At the r²SCAN level, YNiAl in P-62m, No. 189 shows a bulk elastic modulus of 99 GPa.